## bare Ir(111), reaction Ni(CO)4 → Ni(CO)3* + CO* (dissociative adsorption), 1.02 nm² cell
rev-vdW-DF2//r2SCAN+rVV10 results
remark: not checked against measurements
adsorption energy before reaction (negative if bound): -3.39 eV
reaction energy (from the separated reactants to the product): -3.86 eV

## Si(100)-(2×1):H with one H on each dimer atom, etch step (*Ge)(*Si)(*SiH)SiH + H2O2(g) → (*Ge)(*Si)SiH(OH) + *SiH(OH) (H2O2 breaking the Si-Si dimer bond; Ge in place of one of the site's Si neighbours), periodic surface cell, 1.18 nm² in area
r2SCAN+rVV10 results
remark: not checked against measurements
adsorption energy before reaction (negative if bound): -0.26 eV
reaction energy (from the separated reactants to the product): -5.31 eV

## β-Si3N4(0001) with 6.0 NH2 and 6.0 NH per nm², etch step (*N)2Si(OH)2 + H2O(g) → (*N)Si(OH)3 + *NH (H2O breaking the Si-N back bond; once the site has reacted with 1 H2O; the site also has a dative bond to *NH2), 1.50 nm² cell
ωB97M-V//r2SCAN+rVV10 results
remark: not checked against measurements
adsorption energy before reaction (negative if bound): -0.55 eV

## alpha-cristobalite SiO₂ (101) surface, single silanol coverage 4.9 /nm², reaction O-SiMe3* + BCl3 → O-BCl2* + SiMe3Cl (inhibitor's displacement; following O-H* + SiMe3(NMe2) → O-SiMe3* + HNMe2; the grafted Si is bonded to one O of the surface), slab model with a 1.63 nm² lateral cell
r2SCAN+rVV10 results
remark: not checked against measurements
adsorption energy before reaction (negative if bound): -0.66 eV
reaction energy (from the separated reactants to the separated products): -0.32 eV
reaction energy (from the separated reactants to the adsorbed products, before desorption): -0.87 eV
desorption energy of the gaseous product: 0.54 eV

## bare amorphous HfO₂ surface, etch step COF2(g) → COF (on 1 Hf and 1 O) + F (on 2 Hf) (COF2 breaking its C-F bond), periodic surface cell, 1.19 nm² in area
rev-vdW-DF2//r2SCAN+rVV10 results
remark: not checked against measurements; one patch of a glass that a learned potential made
adsorption energy before reaction (negative if bound): -0.91 eV
reaction energy (from the separated reactants to the product): -2.61 eV

## fluorinated wurtzite ZnO(101̄0) with 11.9 F/nm², ligand transfer F* + AlCl3 → Cl* + AlFCl2, which hands Cl to a top Zn atom (originally bonded to 4 F and 1 O), periodic surface cell, 1.34 nm² in area
rev-vdW-DF2//r2SCAN+rVV10 results
remark: not checked against measurements; a ligand has nearly transferred in the adsorbed state; the surface is metastable, as it has a lower form
adsorption energy before reaction (negative if bound): -1.61 eV

## AlN(101̄0) with every surface Al capped by one NH₂ and every surface N by one H, reaction NH2* + aniline → NHPh* + NH3 (surface group's replacement), simulation box cross-sectional area: 0.93 nm2
rev-vdW-DF2//r2SCAN+rVV10 results
remark: not checked against measurements
adsorption energy before reaction (negative if bound): -0.56 eV
reaction energy (from the separated reactants to the separated products): -0.17 eV
reaction energy (from the separated reactants to the separated products, at the best site found): -0.25 eV
reaction energy (from the separated reactants to the adsorbed products, before desorption): 0.96 eV

## hydroxylated α-Al2O3(0001), with 5.1 terminal OH and 5.1 bridging OH per nm², etch step *Al + *OH + HF(g) → *Al-F + H2O(g) (HF turning OH into H2O), periodic surface cell, 1.37 nm² in area
HSE06-D3(BJ)//r2SCAN+rVV10 results
remark: not checked against measurements
adsorption energy before reaction (negative if bound): -0.83 eV
reaction energy (from the separated reactants to the separated products): -0.49 eV
reaction energy (from the separated reactants to the adsorbed products, before desorption): -1.33 eV
desorption energy of the gaseous product: 0.83 eV

## hydroxylated bixbyite In2O3(111), with 3.4 bridging OH per nm², reaction O-H* + Hf(NEtMe)4 → O-Hf(NEtMe)3* + HNEtMe (first ligand exchange), 1.78 nm² cell
r2SCAN+rVV10 results
remark: not checked against measurements
adsorption energy before reaction (negative if bound): -2.02 eV
reaction energy (from the separated reactants to the separated products): -0.92 eV
reaction energy (from the separated reactants to the separated products, at the best site found): -2.37 eV
reaction energy (from the separated reactants to the adsorbed products, before desorption): -2.10 eV
desorption energy of the gaseous product: 1.17 eV

## Si₀.₅Ge₀.₅(100)-(2×1):H (one H per dimer atom), etch step (*Ge)(*GeH)(*Si)SiH + HF(g) → (*GeH)(*Si)SiHF + *GeH (HF breaking the Si-Ge back bond), initial d(Si–H) = 1.49 Å, d(Si–Si) = 2.36 Å, d(Si–Ge) = 2.40 and 2.45 Å at the reacting Si, 2.40 Å bond cleaved, 1.22 nm² supercell
HSE06-D3(BJ)//r2SCAN+rVV10 with a ωB97M-V cluster correction results
remark: not checked against measurements; one random arrangement of the alloy
adsorption energy before reaction (negative if bound): -0.19 eV
reaction energy (from the separated reactants to the product): -0.38 eV

## hydroxylated β-Ga₂O₃(010) surface (5.8 terminal OH nm⁻², 5.8 bridging OH nm⁻²), reaction O-H* + SnI4 → O-SnI3* + HI (first ligand exchange), slab model with a 1.37 nm² lateral cell
rev-vdW-DF2//r2SCAN+rVV10 results
remark: not checked against measurements
adsorption energy before reaction (negative if bound): -1.10 eV
reaction energy (from the separated reactants to the separated products): 0.08 eV
reaction energy (from the separated reactants to the separated products, at the best site found): -0.21 eV
reaction energy (from the separated reactants to the adsorbed products, before desorption): -0.36 eV
desorption energy of the gaseous product: 0.44 eV

## (1̄11) face of β-ZrF₄, ligand transfer F* + SiHCl(CH3)2 → Cl* + SiHF(CH3)2, which hands Cl to a top Zr atom (originally bonded to 6 F), periodic surface cell, 1.80 nm² in area
rev-vdW-DF2//r2SCAN+rVV10 results
remark: not checked against measurements
adsorption energy before reaction (negative if bound): -0.51 eV
reaction energy (from the separated reactants to the separated products): -0.07 eV
reaction energy (from the separated reactants to the adsorbed products, before desorption): -0.34 eV
desorption energy of the gaseous product: 0.27 eV

## hydroxylated monoclinic ZrO₂(1̄11) with 4.5 bridging OH/nm², reaction O-H* + Ti(NMe2)4 → O-Ti(NMe2)3* + HNMe2 (first ligand exchange), slab model with a 1.33 nm² lateral cell
RPBE//r2SCAN+rVV10 results
remark: not checked against measurements
adsorption energy before reaction (negative if bound): 1.79 eV
reaction energy (from the separated reactants to the separated products): 0.50 eV
reaction energy (from the separated reactants to the separated products, at the best site found): -0.68 eV
reaction energy (from the separated reactants to the adsorbed products, before desorption): 1.64 eV
desorption energy of the gaseous product: -1.14 eV

## bare TiN(100), reaction Hf(NMe2)4 → Hf(NMe2)3* + NMe2* (dissociative adsorption), 1.16 nm² cell
RPBE//r2SCAN+rVV10 results
remark: not checked against measurements; its electronic state is in doubt
adsorption energy before reaction (negative if bound): 0.68 eV
reaction energy (from the separated reactants to the product): 1.03 eV
reaction energy (from the separated reactants to the product, at the best site found): 0.99 eV

## amorphous Ta₂O₅ with a surface OH concentration of 4.7 per nm², reaction O-H* + AlMe2(OiPr) → O-AlMe(OiPr)* + CH4 (first ligand exchange), slab model with a 1.27 nm² lateral cell
ωB97M-V//r2SCAN+rVV10 results
remark: not checked against measurements; one patch of a glass that a learned potential made
adsorption energy before reaction (negative if bound): -2.61 eV
reaction energy (from the separated reactants to the separated products): -3.39 eV
reaction energy (from the separated reactants to the adsorbed products, before desorption): -3.68 eV
desorption energy of the gaseous product: 0.29 eV

## Si₀.₇₅Ge₀.₂₅(001) 2×1 surface with spectator H adatoms away from the reaction site, its in-plane lattice fixed to that of Si (−1.0% strain), reaction Ge2H6(g) → GeH3* + GeH3* (dissociative adsorption) at the two atoms of one dimer (bare Si and bare Si), slab model with a 2.36 nm² lateral cell
r2SCAN+rVV10 results
remark: not checked against measurements; one random arrangement of the alloy
adsorption energy before reaction (negative if bound): -0.53 eV
reaction energy (from the separated reactants to the product): -2.65 eV